At the DFT (LDA) level, Ge3Si in P3m1 (-0.5% uniaxial strain along [0001]) (remark: without LO-TO splitting) shows a highest-frequency Γ mode without LO–TO splitting of 404 cm-1.